Task: estimate the r²SCAN result for an In atom (with a share of the trapped electrons; neighbours O at 2.06, 2.15, 2.30 and 2.40 Å; H at 1.75 Å; nearest metal Ga at 3.24 Å; 1.75 Å from the defect) at an O vacancy with one H 2.7 Å away (charge -1; as H on metal; the missing O was bonded to 3 In; the metals nearest to the vacant site are Ga at 1.6 Å, In at 2.1 Å, In at 2.1 Å, In at 2.2 Å and In at 3.9 Å) in amorphous phase of In-Ga-Zn-O with 10:1:1 cation stoichiometry (remark: not checked against measurements; a learned potential made the glass; it may ionize in a larger cell; metals trap two of the electrons, and in HSE06 such forms are almost never as stable as charge +1; without the cell's charged background, about 0.2 eV higher per unit of positive charge; with the core hole its sign may differ).
Answer: initial-state In 1s core-level shift (CLS) from the mean In binding energy in the defect-free film 0.32 eV and ΔE_B(In 1s, initial state) with respect to the same site in the defect-free cell 0.50 eV

Task: estimate the rev-vdW-DF2 result for the fragmentation of surface-bound Si3H8 into surface-bound SiH3SiH2 and SiH3 on silicon-terminated TaSi2(10-12) with 11.8 predeposited silicon atoms per square nanometer (surface cell area 1.53 nm²) (remark: not checked against measurements).
Answer: Δ_rE for separately adsorbed species -1.29 eV

Q: What does LAK on r²SCAN geometries give for a Ga atom (with a share of the trapped electrons; neighbours O at 1.91, 1.92 and 1.94 Å; nearest metal Ga at 2.67 Å; 1.65 Å from the defect) at an O vacancy (charge 0; the missing O was bonded to 2 Ga and 1 Zn; nearest metals Ga at 1.4 Å, Ga at 1.7 Å, Zn at 2.1 Å, Ga at 3.5 Å and Ga at 3.8 Å) in amorphous Ga-Zn oxide (Ga:Zn = 2:1) (remark: such values missed their lab check; a learned potential made the glass)?
A: The C_Q (e²qQ/h) of ⁷¹Ga is -18.3 MHz and the EFG asymmetry parameter η is 0.58.

Q: What does ωB97M-V//r²SCAN+rVV10 give for the ligand transfer F* + Si(CH3)3(OCH3) → OCH3* + SiF(CH3)3, which hands OCH3 to a top Si atom (originally bonded to 3 O and 1 F) on α-cristobalite SiO2(101) at a surface fluorine density of 4.9 nm⁻² (1.63 nm² surface cell) (remark: not checked against measurements)?
A: The reactant adsorption energy before reaction (negative means binding) is -0.48 eV, the E_rxn, isolated reactants to isolated products is -0.29 eV, the reaction energy to the adsorbed products, referenced to the separated reactants, excluding desorption is -0.63 eV and the ΔE_des of the gaseous product is 0.34 eV.

Task: estimate the r²SCAN on HSE06 geometries result for a nickel–sulfur defect pair (Ni_i–S_Si) in Si (charge +1, spin 1/2, about C1 symmetry, nucleus: Si with 4 Si at 2.34 to 2.35 Å, 5.23 Å from the atom with the most spin) (remark: the isotropic part lacks core polarization).
Answer: isotropic part of the ²⁹Si hyperfine tensor -17.3 MHz and anisotropic ²⁹Si hyperfine constant b (A∥ = a + 2b) -1.41 MHz

Q: What does DD-PBE0 on HSE06 geometries give for Ca on Al's site next to interstitial Cu in alpha-Al2O3 (R-3c) (charge +2, spin 1, about C1 symmetry, nucleus: Cu with 6 O at 1.87 to 1.92 Å and 1 Al at 2.27 Å, part of the defect and with the most spin) (remark: not checked against measurements)?
A: The C_Q(⁶³Cu) is 14.3 MHz.

Q: What does TASK give for a near-interface V_Si in the Si(001)/SiO2 system, interface model 3 (0.5 Å deep on the Si side of interface 1, 4 Si bonds at the site) (remark: one site in one model; includes a wider rearrangement of the stack; its rebonding leaves an atom further out short of a bond; the same calculation in HSE06 missed its lab check)?
A: The effective correlation energy U (negative for negative-U behavior), charge state -1 is -0.24 eV.

Q: What does HSE06 ΔSCF on r²SCAN geometries give for a germanium–boron defect pair (GeAl–BAl) in AlN (charge -1, atom: Ge with 3 N at 2.00 to 2.05 Å, part of the defect) (remark: such values missed their lab check)?
A: The ΔE_B(Ge 2p) relative to Ge_Al (q = +1) is -2.61 eV.

Q: What does RPBE on r²SCAN geometries give for one impact of a neutral 15 eV Ar atom on initially bare W(110), after adding 14.2 O per nm² (incident along the normal, on a line that passes 1.43 Å from O 1.2 Å above the top and 1.75 Å from O 1.2 Å above the top, slab at 0 K, at the moment of the greatest force on the projectile) (remark: not checked against measurements; one trajectory, not a mean)?
A: The potential energy with respect to the substrate at rest and the projectile at infinite separation is 12.60 eV.

Task: estimate the LAK + Landauer transport result for Cu at the Σ11 (113)[1-10] symmetric tilt grain boundary in fcc Al (substituting for Al, 7.56 solute atoms per nm²) (remark: the same calculation in r2SCAN missed its lab check on pure metals' clean boundaries; the solute changed the boundary's structure; may not be converged).
Answer: impurity-induced excess boundary resistance (resistance × area) 0.141 fΩ m², RA product 0.501 fΩ m², average electron reflection coefficient 41.4 % and areal Landauer conductance 0.8253 ×10¹⁵ S/m²

Task: estimate the optB88-vdW//rev-vdW-DF2 result for the reaction Al(EtCp)Cl2* → AlCl2* + (EtCp)* on Al-terminated NiAl(100) (remark: this method puts whole depositions too far uphill; an adsorbate's ring lies on the surface, and has nearly left its metal).
Answer: Δ_rE for separately adsorbed species -0.47 eV

Task: estimate the LAK on r²SCAN geometries result for an O atom (bonded to 2 In and 1 Ga; 3.59 Å from the defect) at an O vacancy (charge 0; the missing O was bonded to 4 In; nearest metals In at 1.8 Å, In at 2.1 Å, In at 2.3 Å, In at 2.7 Å and Ga at 3.7 Å) in indium gallium oxide (amorphous, 2 In per 1 Ga) (remark: such values missed their lab check; a learned potential made the glass).
Answer: ¹⁷O C_Q 4.93 MHz

Task: estimate the ωB97M-V/SMD//B3LYP-D4 with no outer waters and a literature proton hydration energy result for the aqueous half-reaction [VOF2(H2O)3] + e⁻ ⇌ [VF2(OH)2(H2O)2]⁻ (remark: this method missed its lab check; the method's mean absolute error on like measurements is 0.49 V).
Answer: standard potential E° vs. SHE -0.01 V

Task: estimate the binary-encounter-Bethe (BEB) theory on Hartree-Fock orbitals with an ωB97M-V threshold result for gaseous Ti(CH2tBu)Cl3 (name: trichloro(neopentyl)titanium) (remark: not checked against measurements).
Answer: Maxwellian electron-impact ionization rate coefficient at T_e = 2 eV 3e-16 m³/s, Maxwellian electron-impact ionization rate coefficient at T_e = 3 eV 3.2e-15 m³/s, Maxwellian electron-impact ionization rate coefficient at T_e = 5 eV 2.6e-14 m³/s and Maxwellian electron-impact ionization rate coefficient at T_e = 10 eV 1.5e-13 m³/s

Task: estimate the PBEsol result for randomly placed Si atoms on Co sites in Co2Si (Pnma) (12.0 per 100 lattice sites, or 18% of the Co sites, begun with parallel moments) (remark: a cell changed shape, which a film might not allow).
Answer: volumetric mass density 6.99 g/cm3 and ΔV/V_0 vs. the defect-free crystal with equal site count (uncertainty ≥ 0.5 percentage points) 4.5 %

Task: estimate the HSE06 result for a •N≡Ga3 dangling bond with an added Cl, near the interface of Si3N4 on polar-face Al0.25Ga0.75N (1.0 Å deep in Al0.25Ga0.75N, interface 2, N-face (000-1) Al0.25Ga0.75N/Si3N4) (remark: one site in one model; a metastable level; a lower structure may be missing; the passivant also bonds to other atoms; the passivant doesn't stay bonded at the defect; the defect moves or rebonds away from this site; this method missed its lab check).
Answer: thermodynamic charge-state transition energy (0/-1) from the valence band top of Al0.25Ga0.75N 2.32 eV

Task: estimate the PBE0-D3(BJ)//ωB97X-D3(BJ) result for the gas-phase ligand exchange Ni(acac)2 + SiH3N(CH3)2 → Ni(N(CH3)2)(acac) + SiH3OC(CH3)(CHC(CH3)(O)) (acac: acetylacetonate) (remark: not checked against measurements; a ground state's spin is unsure; a far lower saddle may exist).
Answer: enthalpy of the transition state at 298 K relative to the separated reactants for step 1 of 2 on the triplet pathway 47.0 kJ/mol

Q: What does harmonic transition-state theory on optB88-vdW//rev-vdW-DF2 give for the reaction Pt(CH3)2(CO)2* → Pt(CH3)2(CO)* + CO* on Si-terminated PtSi(011) (axes b < a < c) precovered with 17.7 Pt per nm² (surface cell area 1.58 nm²) (remark: the same calculation in rev-vdW-DF2 missed its lab check on clean surfaces' barriers; may be too fast, as any rise to the separated fragments isn't counted)?
A: The common logarithm of the reaction probability per molecule striking the surface from the gas at 300 °C is 0.0.

Q: What does PBEsol ΔSCF on r²SCAN+rVV10 geometries give for an O atom (in C6H15O3Ti; bonded to C and Ti) of the adsorbed product of the step O-Ti(OiPr)3* + H2O → O-Ti(OH)(OiPr)2* + iPrOH (earlier: Ti(OiPr)4 binds at O-H and loses OiPr as iPrOH) on hydroxylated (-111) surface of monoclinic HfO2 with 2.3 terminal and 2.3 bridging OH groups per nm² (coverage 0.76 × 10¹⁴ cm⁻²) (remark: its lab check passed, but had no case like this; the product may have lower forms)?
A: The O 1s core-level binding energy (CLBE, from the surface's pre-adsorption vacuum level, aligned to one measured peak) is 536.44 eV and the O 1s CLS relative to the substrate component is 1.09 eV.

Q: What does r²SCAN ΔSCF give for a Zn atom (with a share of the trapped electrons; neighbours O at 1.98 and 1.98 Å; H at 1.67 Å; nearest metal In at 2.57 Å; 1.53 Å from the defect) at an O vacancy with one H 2.0 Å away (charge -1; as H on metal; the missing O was bonded to 3 In and 1 Zn; the metals nearest to the vacant site are Zn at 1.5 Å, In at 2.0 Å, In at 2.3 Å, In at 2.8 Å and In at 3.0 Å) in amorphous In-Zn oxide (In:Zn = 1:1) (remark: not checked against measurements; a learned potential made the glass; it may ionize in a larger cell; metals trap two of the electrons, and in HSE06 such forms are almost never as stable as charge +1; without the cell's charged background, about 0.2 eV higher per unit of positive charge)?
A: The Zn 2p core-level binding energy shift relative to the Zn average in the defect-free film is 0.39 eV.

Task: estimate the r²SCAN with semicore states result for a Zn atom (bonded to 4 O at 1.90 to 2.32 Å) in amorphous phase of In-Ga-Zn-O with 1:3:6 cation stoichiometry (defect-free, melt-quenched sample 8) (remark: such values missed their lab check; a learned potential made the glass; the sign means little, as η is near 1).
Answer: ⁶⁷Zn quadrupole coupling constant (C_Q) 33.0 MHz

Task: estimate the r²SCAN ΔSCF on r²SCAN+rVV10 geometries result for an N atom (in C8H21N2Si; bonded to 2 C and Si) of reacted SiH2(NEt2)2 (split into C8H21N2Si (on N and Si) and H (on Si)) on bare (0001) β-Si3N4 (coverage 0.67 × 10¹⁴ cm⁻²) (remark: its lab check passed, but had no case like this; the surface is metastable, as it has a lower form; other products may be lower).
Answer: N 1s core-level binding energy (CLBE, from the surface's pre-adsorption vacuum level, aligned to one measured peak) 404.60 eV, N 1s CLS relative to the substrate component 1.96 eV, initial-state contribution to the N 1s core-level shift relative to the substrate peak 1.65 eV and relaxation contribution to the N 1s chemical shift with respect to the substrate peak 0.31 eV

Task: estimate the LDA on r²SCAN+rVV10 geometries result for a shorted thin-film capacitor of wurtzite-structured Ga0.67Sc0.33N(0001) with Ir-terminated IrAl(001) as top and bottom electrodes (thickness 8 cation layers, zigzag-chain ordering of the minority cation, IrAl in the CsCl structure strained to the film's in-plane lattice, single domain, abrupt interfaces) (remark: the same calculation in HSE06 missed its lab check).
Answer: electron barrier height for polarization directed away from the interface 1.85 eV, electron SBH at the interface on the head side of the polarization vector 1.67 eV, p-type Schottky barrier with polarisation pointing away from the interface 1.24 eV and hole barrier height for polarization directed toward the interface 1.42 eV

Q: What does r²SCAN give for Co substituting for Ti at the coincidence interface of C54 TiSi2(001) with Ta-terminated WC-type TaN(0001) (substituting for Ti 1.8 Å from the interface plane, 1 solute per 1.38 nm², 7:19 surface-cell match, 4.2° rotation, TaN strained -1.2% and -1.8%, a < b < c setting) (remark: not checked against measurements; an idealized interface, with no sites tried inside the TaN; may depend strongly on the coverage; the host has moments that may be an artifact)?
A: The energy of the segregated solute minus that of the solute on a substitutional site in bulk TiSi2 is -1.82 eV.

Task: estimate the r²SCAN on HSE06 geometries result for scandium substituting for silicon (ScSi) in sinoite (Si2N2O) (charge +1, spin 1, about C1 symmetry, nucleus: Sc with 1 O at 1.85 Å and 4 N at 1.97 to 2.87 Å, part of the defect, 2.17 Å from the atom with the most spin).
Answer: net spin within the atom's Voronoi cell -0.015 electrons

Q: What does rev-vdW-DF2 give for an ordered monolayer of the phosphonic acid C2H7O3P (R-PO(OH)2 → RPO3H* + ½ H2, R = ethyl) on adsorbate-free Au(111) surface (packing density 4.58 molecules/nm², 1 per supercell) (remark: this kind of calculation missed its lab check; without the herringbone reconstruction)?
A: The monolayer thickness d between the uppermost atoms of the uncoated substrate and of the molecules, neglecting H is 5.2 Å.

Q: What does PBEsol on r²SCAN geometries give for Re migration by the vacancy mechanism in TiSi (Pnma) (on Ti's site, paired with a vacancy of Ti, axes b < c < a) (remark: the same calculation in r2SCAN missed its lab check)?
A: The extrinsic diffusion activation energy (fixed vacancy concentration) is 3.19 eV.

Task: estimate the r²SCAN+rVV10 result for an O atom (bonded to H and C, and to Ti of the surface; donating an H bond to Cl) of intact adsorbed EtOH on chlorinated rutile TiO2(110), with 2.6 terminal Cl and 2.6 bridging Cl per nm² (coverage 0.87 × 10¹⁴ cm⁻²).
Answer: internuclear distance of the oxygen-hydrogen bond 0.98 Å, internuclear distance of the oxygen-carbon bond 1.45 Å, O–Ti bond length to the surface 2.07 Å, H···Cl distance as donor D in D–H···Cl 2.10 Å and height h above the top non-H atom of the adsorbate-free slab -0.5 Å

Task: estimate the B3LYP-D4/C-PCM result for the second transition state in the aqueous oxidation of the Si-H bond of SiH(OH)2-H by HO2⁻ (3 further explicit waters, etchant at 1 mol/L, multistep oxidation; at this point: H-O forms, Si-H breaks, O-O breaks and H transfer).
Answer: Si–H distance to the leaving group 1.620 Å and magnitude of the unstable-mode frequency 664 1/cm

Task: estimate the RPBE on r²SCAN geometries result for scandium substituting for zirconium (ScZr) in ZrSi2 (No. 63) (remark: not checked against measurements).
Answer: solution energy of Sc relative to bulk Sc and bulk Zr 0.18 eV

Q: What does RPBE give for a Ge dangling bond with mixed back-bonding (two Si, one Ge) near SiO2-covered relaxed Si0.5Ge0.5(001) (0.5 Å into the Si0.5Ge0.5 from interface 2, total charge 0, reaction: Ge-H + NH3 → Ge-NH2 + H2) (remark: one path at one site in one model; an end point may not be fully relaxed; the path dips below its start; not checked against measurements)?
A: The forward activation energy is 1.41 eV and the reaction energy, ΔE is 1.20 eV.

Task: estimate the PBEsol + non-self-consistent spin-orbit coupling on rescaled r²SCAN geometries result for an unsupported (100) film with a thickness of 1.22 nm, made of PtAl (No. 198) (ordered adsorption of 4.2 O atoms per nm² on the upper surface of a film 10 atomic layers thick, both surfaces ending in Al/Pt and cut 0.92 Å above the next Al/Pt layer, current flow at 300 K along the in-plane <100> direction that conducts better) (remark: not checked against measurements).
Answer: G_ball/W (ΔE_F = -0.2 eV) 4.39 G₀/nm, G_ball/W (ΔE_F = -0.1 eV) 4.28 G₀/nm, G_ball/W (ΔE_F = +0.1 eV) 3.20 G₀/nm and G_ball/W (ΔE_F = +0.2 eV) 3.69 G₀/nm